Calculated properties

Calculations on the (001) surface of Co-Cu compound CoCu (space group No. 10) (12.1-Å-thick slab) with r2SCAN yield a WF of 4.91 eV. Calculations on the (100) surface of gadolinium palladium phosphide GdPd2P2 (space group No. 139) (6.2-Å-thick slab) with PBE yield a WF of 4.04 eV. With PBEsol, we obtain for the (001) surface of W2MoSi6 (space group C222) (6.6 Å film) a WF of 4.40 eV. Calculations on the (10-10) surface of hafnium titanium nitride HfTiN2 (space group No. 164) (10.5-Å-thick slab) with PBEsol yield a WF of 4.12 eV. With r2SCAN, we obtain for the (100) surface of rhodium nickel arsenide RhNiAs (space group No. 129) (8.9-Å-thick slab) a WF of 4.92 eV. Calculations on a sheet of GaAlO3 (space group R3m) (2 layers) with PBEsol (remark: doubtful) yield a WF of 4.25 eV. Calculations on the (100) surface of VIr3 (space group I4/mmm) (3.8 Å film) with optB88-vdW yield a WF of 4.58 eV. With LDA, we obtain for the (010) orthorhombic NiGe surface (space group No. 62) (5.2-Å-thick slab) a WF of 4.52 eV. With PBEsol, we obtain for the (110) VTiGe2Si2 surface (space group No. 22) (6.2-Å-thick slab) a WF of 4.66 eV. With r2SCAN, we obtain for the (10-10) surface of Y-Au-Sn compound YAuSn (space group No. 186) (4.1-Å-thick slab) a WF of 4.41 eV. Calculations on Te(Br) in a sheet of Ge2PBr (1/8 substitution) with PBEsol yield a WF of 5.35 eV. With optB88-vdW, we obtain for the (11-20) surface of Si2CGe (space group P63mc) (5.1 Å film) a WF of 4.79 eV. With PBEsol, we obtain for a 2D sheet of Pt3HfS3Te5 (remark: doubtful) a WF of 4.41 eV. With PBE, we obtain for the (101) surface of strontium iron arsenide SrFe2As2 (space group No. 139) (7.5-Å-thick slab) (remark: doubtful) a WF of 3.45 eV. In experiments on TaN (phase not stated), the work function is 4.3 eV (film, approximate, gate metal). With r²SCAN+rVV10, we obtain for the (10-10) surface of TaN (space group P63/mmc) (7.5 Å film) a WF of 4.48 eV. Calculations on the (001) surface of Co-Cu compound CoCu2 (space group No. 139) (5.5-Å-thick slab) with PBEsol yield a WF of 4.84 eV.